According to PBE0-D3(BJ)//ωB97X-D3(BJ), gaseous ZnEt(OH) (name: ethyl(hydroxo)zinc) (remark: not checked against measurements; the ion is at best metastable) has an adiabatic electron affinity of -0.13 eV and an anion vertical detachment energy of 0.44 eV.